First-principles data

When Ba2SrTeO6 (R-3) is calculated with r²SCANh, the theoretical least direct gap is 5.41 eV, the theoretical band gap with spin-orbit coupling is 5.28 eV, the density is 6.16 g/cm³ and the energy above competing phases is -46 meV/atom.